With LDA, we obtain for FeB-type TiSi(1 0 0) (slab thickness = 6.5 Å) (remark: doubtful: it includes the strain energy of another functional's geometry) a surface energy per unit area of 2.77 J/m2.
With RPBE+D3, we obtain for a two-dimensional crystal of ordered BiSbSe1.5Te1.5 (space group Cm, no. 8) (1 monolayer) (remark: doubtful) a conduction band minimum below the vacuum level of 4.56 eV.